Calculated properties

When ReMoSe2Te2 in P3m1, trigonal is calculated with r2SCAN+D3(BJ), the mean atomic volume is 22.9 A^3/atom.
We ran DFT (LDA) on Al5Co in R-3c, rhombohedral and found that its mean atomic volume is 13.8 A^3/atom.